Simulation summary

gas-phase dissociation NbCl5(NMe3) → NbCl4(NMe3) + Cl by ωB97M-V//ωB97X-D3(BJ) (remark: not checked against measurements) -> bond dissociation energy at 0 K 2.56 eV
bixbyite In₂O₃, N–N defect pair (N(O)–N(O)), charge state +1, C2 symmetry by PBEsol at r2SCAN's lattice -> bond length N-N (at the defect) 1.397 Å
a-InGaZnO (In:Ga:Zn = 2:3:1), Ga atom (bonded to 5 O at 1.84 to 2.27 Å), sample 8, generated by quenching, no defect introduced by r²SCAN (remark: such values missed their lab check; a learned potential made the glass) -> quadrupole coupling C_Q of ⁷¹Ga 17.5 MHz, field-gradient asymmetry η 0.29
4H-SiC [P63mc], vacancy of C next to interstitial H, on the hexagonal site of C, net spin 0 μB at charge +3 and 1 μB at charge +2, in a metastable form at charge +3 by r²SCAN (remark: one charge is never the lowest (negative U); such values missed their lab check) -> relaxation energy (charge +3, from the geometry of charge +2) 0.61 eV, relaxation energy (charge +2, from the geometry of charge +3) 0.74 eV
Te-doped BP (F-43m, 6.7×10²⁰ cm⁻³, 1.56% of P sites substituted), periodically doped with neutral impurities, r2SCAN cell parameters from before doping, excluding SOC by TASK on r2SCAN geometries (remark: not checked against measurements) -> Fermi level above the conduction band edge (undoped host with as many electrons in rigid bands) 0.199 eV, density of states at the Fermi level (undoped host with as many electrons in rigid bands) 4.9e+21 per eV per cm³
dissociation of adsorbed HCOOH into COOH* and H* on Ru(0001) bearing 1.3 2,4-dimethylpentadienyl per nm², 1.59 nm² cell, dmpd: 2,4-dimethylpentadienyl by RPBE//rev-vdW-DF2 (remark: not checked against measurements) -> reaction energy (each species adsorbed separately) -0.59 eV
elementary step Al(N(CH₃)₂)Br* → AlBr* + N(CH₃)₂* on Al-terminated D0_23 ZrAl₃(110) by optB88-vdW//rev-vdW-DF2 (remark: this method puts whole depositions too far uphill) -> reaction energy (each species adsorbed separately) 0.20 eV
monoclinic HfO₂, Ba–C defect pair (Ba(Hf)–C(O)), charge +1, spin 1/2, on the O site with 3 Hf at a mean 2.08 Å, about C1 symmetry, nucleus: Hf with 6 O at 2.07 to 2.22 Å and 1 C at 2.37 Å, 2.37 Å from the atom with the most spin by PBEsol on HSE06 geometries (remark: this charge is never the stable one; the isotropic part lacks core polarization) -> isotropic ¹⁷⁷Hf hyperfine coupling a -13.0 MHz, axial ¹⁷⁷Hf hyperfine coupling b (A∥ = a + 2b) 1.85 MHz
clean (100) surface of TiN, C atom (in C4H10Al; bonded to 3 H and C; one of 2 alike) of the adsorbed product of the step AlEt3 → AlEt2* + Et*, 0.86 nm⁻² coverage by RPBE ΔSCF on r2SCAN+rVV10 geometries (remark: its lab check passed, but had no case like this; the product may have lower forms; the hole is probably overscreened in this small cell) -> core-level C 1s binding energy (from the Fermi level, calibrated to one measured line) 285.42 eV
a-Ga-Zn-O (cation ratio Ga:Zn = 2:1), Ga atom (bonded to 4 O at 1.80 to 1.95 Å), sample 7, generated by quenching, no defect introduced by HSE06 on r2SCAN geometries (remark: such values missed their lab check; a learned potential made the glass) -> quadrupole coupling C_Q of ⁷¹Ga 21.8 MHz
the aqueous cleavage of the B-N bond of B(OH)2-NHBH2 (a cluster model of boron nitride) by water, 3 further explicit waters, in pure water, associative path by ωB97M-V/C-PCM//B3LYP-D4 (remark: this method missed its lab check; a lower path may exist) -> log10 of the Eyring rate per bond in s⁻¹ (25 °C, in pure water) -7.5
bare Ag(111), etch step CHF3(g) → CHF2 (on 1 Ag) + F (on 3 Ag) (CHF3 breaking its C-F bond), 1.15 nm² cell by transition-state theory on r2SCAN+rVV10 (remark: not checked against measurements) -> log10 of the rate of crossing the barrier in s⁻¹ (from the gas at 1 Torr, per free site, 25 °C) -23.7, log10 of the rate of crossing the barrier in s⁻¹ (from the gas at 1 Torr, per free site, 250 °C) -11.9, log10 of the rate of crossing the barrier in s⁻¹ (from the gas at 1 Torr, per free site, 600 °C) -5.3, log10 of the rate constant of crossing the barrier in s⁻¹ (from the adsorbed state, 25 °C) -17.1, log10 of the rate constant of crossing the barrier in s⁻¹ (from the adsorbed state, 250 °C) -4.0
monoclinic O₂Zr [P2₁/c, monoclinic], La–H defect pair (La(Zr)–Hᵢ), charge -2, atom: Zr with 7 O at 1.99 to 2.33 Å and 1 H at 2.10 Å, 2.1 Å from the defect by r2SCAN ΔSCF (remark: such values missed their lab check, which had only other elements) -> core-level Zr 3d binding-energy shift (relative to the perfect crystal) -0.69 eV, initial-state part of the Zr 3d shift (relative to the perfect crystal) -0.54 eV, final-state (screening) part of the Zr 3d shift (relative to the perfect crystal) -0.15 eV
a-InGaZnO (In:Ga:Zn = 2:1:3), Ga atom (bonded to 5 O; 2.70 Å from the defect) at an O vacancy (charge 0; the missing O was bonded to 3 In; nearest metals In at 1.9 Å, In at 2.0 Å, In at 2.6 Å, Ga at 2.7 Å and Ga at 3.2 Å) by LAK on r2SCAN geometries (remark: such values missed their lab check; a learned potential made the glass) -> quadrupole coupling C_Q of ⁷¹Ga 18.7 MHz
Al₂O₃ layer on the (0001) surface of GaN, O atom (bonded to 1 H at 1.00 Å, 1 Al at 1.84 Å and 1 Ga at 1.93 Å; bonded to the added H; 0.8 Å into the amorphous Al2O3 from the interface at the Ga face (0001) of GaN) at an O vacancy with added 2 H (charge +4; 1.7 Å into the amorphous Al2O3 from the interface at the Ga face (0001) of GaN) in a stack by r2SCAN ΔSCF on HSE06 geometries (remark: atoms' shifts narrowly missed their lab check; one small model of the interface; the glass has partly ordered; includes a wider rearrangement of the stack; the passivant doesn't stay bonded at the defect) -> core-level O 1s binding-energy shift (relative to the same atom without the defect) 3.17 eV
initially clean Al(110) with 17.8 F atoms added per nm², recoil ejection of F from the surface, outermost F atom with 2 F-Al bonds to the surface, recoil along the outward surface normal, 0.90 nm² cell, 0 K by r2SCAN molecular dynamics (remark: this method missed its lab check on differences between elements' cohesive energies; the fragment may still share charge with the slab where its flight was stopped; from the kinematics of one elastic head-on hit from behind, so not a sputtering threshold) -> minimum He ion energy to give the threshold recoil 17.0 eV, minimum Ne ion energy to give the threshold recoil 9.81 eV, minimum Ar ion energy to give the threshold recoil 11.2 eV, minimum Kr ion energy to give the threshold recoil 16.3 eV, minimum Xe ion energy to give the threshold recoil 22.2 eV, minimum electron energy to give the threshold recoil 78.8 keV